Calculated properties

- Cs3NaHg2H8 in P-3m1: r2SCAN mh (∥ ab) 2.5 m_0, c-axis hole effective mass 4.4 m_0